1. amorphous 3:1:1 indium-gallium-zinc oxide, Ga atom (bonded to 4 O; 3.37 Å from the defect) at an O vacancy holding one H (charge +1; as H on metal; the missing O was bonded to 2 In and 1 Ga; nearest metals Ga at 1.8 Å, In at 2.1 Å, In at 2.6 Å, In at 3.2 Å and In at 3.7 Å): LAK on r2SCAN geometries (remark: such values missed their lab check; a learned potential made the glass) ⁷¹Ga C_Q -15.9 MHz
2. a-GaZnO (Ga:Zn = 1:1), Ga atom (bonded to 4 O; 3.95 Å from the defect) at an O vacancy holding one H (charge +1; as H on metal; the missing O was bonded to 1 Ga and 2 Zn; nearest metals Ga at 1.7 Å, Zn at 2.0 Å, Zn at 2.2 Å, Zn at 2.9 Å and Zn at 3.8 Å): HSE06 on r2SCAN geometries (remark: such values missed their lab check; a learned potential made the glass) ⁷¹Ga C_Q 14.6 MHz
3. amorphous 4:2:3 indium-gallium-zinc oxide, Ga atom (bonded to 4 O; 3.92 Å from the defect) at an O vacancy with one H 2.8 Å away (charge -1; as H on metal; the missing O was bonded to 3 In; the metals nearest to the vacant site are In at 1.9 Å, In at 2.0 Å, In at 2.5 Å, In at 3.1 Å and In at 3.2 Å): r2SCAN meta-GGA (remark: such values missed their lab check; a learned potential made the glass; metals trap two of the electrons, and in HSE06 such forms are almost never as stable as charge +1) ⁷¹Ga C_Q 17.3 MHz, quadrupolar asymmetry parameter η<sub>Q</sub> 0.89
4. amorphous 4:1:1 indium-gallium-zinc oxide, Ga atom (bonded to 5 O at 1.88 to 1.99 Å), no defects, quench #5: HSE06 on r2SCAN geometries (remark: such values missed their lab check; a learned potential made the glass) ⁷¹Ga C_Q 22.2 MHz
5. amorphous Ga<sub>2</sub>O<sub>3</sub>, Ga atom (bonded to 5 O; 3.59 Å from the defect) at an O vacancy (charge 0; the missing O was bonded to 2 Ga; nearest metals Ga at 1.4 Å, Ga at 1.6 Å, Ga at 2.7 Å, Ga at 3.6 Å and Ga at 3.6 Å): r2SCAN meta-GGA (remark: such values missed their lab check; a learned potential made the glass; the sign means little, as η is near 1) ⁷¹Ga C_Q -16.2 MHz, quadrupolar asymmetry parameter η<sub>Q</sub> 0.94
6. amorphous 2:1:3 indium-gallium-zinc oxide, Ga atom (bonded to 4 O; 2.67 Å from the defect) at interstitial H (charge -1; as a hydroxyl; nearest metals Zn at 2.5 Å, Zn at 2.5 Å, In at 2.7 Å, Ga at 2.7 Å and Zn at 3.2 Å): r2SCAN meta-GGA (remark: such values missed their lab check; a learned potential made the glass; it may ionize in a larger cell; metals trap two of the electrons, and in HSE06 such forms are almost never as stable as charge +1) ⁷¹Ga C_Q -23.7 MHz, quadrupolar asymmetry parameter η<sub>Q</sub> 0.77
7. amorphous 1:4:1 indium-gallium-zinc oxide, Ga atom (bonded to 5 O at 1.86 to 2.07 Å), no defects, quench #7: r2SCAN meta-GGA (remark: such values missed their lab check; a learned potential made the glass) ⁷¹Ga C_Q -14.3 MHz, quadrupolar asymmetry parameter η<sub>Q</sub> 0.47
8. a-InGaO (In:Ga = 2:1), Ga atom (bonded to 4 O; 3.17 Å from the defect) at interstitial H (charge -1; as H on metal; nearest metals Ga at 1.6 Å, In at 2.5 Å, In at 2.8 Å, In at 3.0 Å and Ga at 3.2 Å): HSE06 on r2SCAN geometries (remark: such values missed their lab check; a learned potential made the glass; usually not the lowest form at this charge) ⁷¹Ga C_Q 27.6 MHz
9. a-GaZnO (Ga:Zn = 1:2), Ga atom (bonded to 4 O; 3.34 Å from the defect) at interstitial H (charge -1; as a hydroxyl; nearest metals Ga at 2.4 Å, Ga at 2.6 Å, Zn at 2.6 Å, Zn at 2.8 Å and Zn at 3.0 Å): HSE06 on r2SCAN geometries (remark: such values missed their lab check; a learned potential made the glass; metals trap two of the electrons, and in HSE06 such forms are almost never as stable as charge +1; the sign means little, as η is near 1) ⁷¹Ga C_Q 23.9 MHz
10. a-InGaO (In:Ga = 1:2), Ga atom (bonded to 5 O at 1.84 to 2.22 Å), no defects, quench #5: HSE06 on r2SCAN geometries (remark: such values missed their lab check; a learned potential made the glass) ⁷¹Ga C_Q -19.7 MHz
11. amorphous 1:2:1 indium-gallium-zinc oxide, Ga atom (neighbours O at 1.83, 1.84 and 1.84 Å; H at 1.60 Å; nearest metal Zn at 2.93 Å; 1.6 Å from the defect) at an O vacancy holding two H (charge 0; as two H on metals; the missing O was bonded to 2 Ga and 1 Zn; nearest metals Zn at 1.7 Å, Ga at 1.9 Å, Ga at 2.1 Å, Ga at 3.1 Å and Zn at 3.3 Å): HSE06 on r2SCAN geometries (remark: such values missed their lab check; a learned potential made the glass) ⁷¹Ga C_Q 22.6 MHz, quadrupolar asymmetry parameter η<sub>Q</sub> 0.06
12. a-GaZnO (Ga:Zn = 2:1), Ga atom (bonded to 4 O at 1.80 to 1.88 Å) (the higher in coupling of 2 such), no defects, quench #4: HSE06 on r2SCAN geometries (remark: such values missed their lab check; a learned potential made the glass) ⁷¹Ga C_Q 12.3 MHz